| compound | space group | system | method | remark | result |
|---|---|---|---|---|---|
| Hf3TiCN3 | Pm-3m | - | AM05 | - | formation enthalpy -1.79 eV per atom |
| TaNiSb | P63/mmc | - | PET-OMat-S (machine-learned potential) | - | volume 16.5 Å³ per atom |
| Sc3GaO | Pm-3m | - | r2SCAN+D3(BJ)-ATM | - | formation enthalpy -1.69 eV per atom |
| VPt3 | Pm-3m | -1% uniaxial strain along [111] | hybrid DFT (HSE06) | - | lowest zone-centre optic mode frequency (negative when imaginary) 122.9 cm^-1 |
| ordered BeSn0.5Ge0.5P2 | I-4 | -0.5% biaxial strain in the (001) plane | PET-OMat-S+D3(BJ) (machine-learned potential) | without LO-TO splitting | highest optical phonon frequency at Γ 637 cm^-1 |
| ordered AlP0.4As0.6 | Cm | at 6 GPa | DFT (r2SCAN) | - | volume 20.5 Å³ per atom |
| Rb2CAs2 | C2/m | - | DFT (PBEsol) | - | theoretical energy gap 1.35 eV |
| CoAu2CuSn2 | Immm | +0.75% uniaxial strain along [100] | AM05 | not the ground state | electronic density of states near the Fermi level (within about 0.2 eV) 0.656 states/eV per atom; spin polarization near the Fermi level -35.05 %; highest spin moment of any atom 0.878 μ_B |
| 3R-MoSSe | - | at 6 GPa | HSE06+D3(BJ) | - | theoretical direct band gap 2.345 eV |
| CaVO2 | R-3m | - | hybrid DFT (HSE06) | not the ground state | net magnetization 0.75 μB/atom |
| GaAlNAs | Pmn21 | - | hybrid DFT (HSE06) | - | theoretical energy gap 0.00 eV |
| Hf3Se3S2Te | P1 | - | r2SCAN+rVV10 | - | formation enthalpy -1.55 eV per atom |
| Li2PbGeS3Se | Cm | - | MACE-MPA-0 (machine-learned potential) | - | volume 22.3 Å³ per atom |
| Pd5AgS | P4/mmm | - | PBEsol+DMFT | - | theoretical energy gap 0.00 eV |
| Cs2KRbAgAuP2 | P1 | - | DFT (PBEsol) | - | formation enthalpy -0.39 eV per atom |
| NaCa2PO | P4/mmm | - | DFT (PBEsol) | - | bulk modulus K 66 GPa |